Simulation summary

Al6As5Sb [P3m1] by r2SCAN meta-GGA => lowest optical phonon at the zone centre (negative if imaginary) 41.61 cm⁻¹, mean lattice thermal conductivity at 300 K 45.89 W/(m K), lattice thermal conductivity across the c axis at 300 K 55.72 W/(m K), mean lattice thermal conductivity at 300 K with a single isotope of each element 46.27 W/(m K)
In2Al3As3P2 [R3m], (0001) plane strained biaxially by +1%, remaining dimensions unchanged by r2SCAN meta-GGA => lowest optical phonon at the zone centre (negative if imaginary) 43.92 cm⁻¹, mean electronic relative permittivity 8.919, long-wavelength refractive index (mean over directions) 2.986
SrAg2Se2 [I4/mmm] by GGA-PBEsol => lowest optical phonon at the zone centre (negative if imaginary) 48.17 cm⁻¹
rhombohedral KNbO3 [R3m], (11-20) plane strained biaxially by +2%, remaining dimensions unchanged by r2SCAN meta-GGA => lowest optical phonon at the zone centre (negative if imaginary) 164.6 cm⁻¹, mean electronic relative permittivity 4.588, long-wavelength refractive index (mean over directions) 2.142; vs observed: unstrained KNbO3 (Amm2): electronic permittivity = 4.69, refractive index = 2.2 (single crystal, at 633 nm)
RuRhAl [Cmcm], at the lattice parameters of RuCoAl by r2SCAN meta-GGA => lowest optical phonon at the zone centre (negative if imaginary) -110.0 cm⁻¹
BaMnWO6 [P312], uniaxial [11-20] strain of -2% by HSE06 hybrid DFT => lowest optical phonon at the zone centre (negative if imaginary) 73.86 cm⁻¹
Sc2CdGa [Fm-3m] by HSE06 hybrid DFT => lowest optical phonon at the zone centre (negative if imaginary) 135.8 cm⁻¹
BeZnSn2As4 [I-4] by r2SCAN meta-GGA => lowest optical phonon at the zone centre (negative if imaginary) 75.27 cm⁻¹
ZrCo2P2 [P-3m1], uniaxial [11-20] strain of +3% by HSE06 hybrid DFT => lowest optical phonon at the zone centre (negative if imaginary) 170.6 cm⁻¹
NbRh2Al3 [P4/mmm], biaxially strained by -2% in the (001) plane by HSE06 hybrid DFT => lowest optical phonon at the zone centre (negative if imaginary) 119.8 cm⁻¹
rhombohedral Sb, biaxially strained by +1% in the (11-20) plane by HSE12 => lowest optical phonon at the zone centre (negative if imaginary) 135.2 cm⁻¹
W2MoGeC4 [P3m1], (11-20) plane strained biaxially by +1%, remaining dimensions unchanged by PET-OMat-S (machine-learned potential) => lowest optical phonon at the zone centre (negative if imaginary) 46.74 cm⁻¹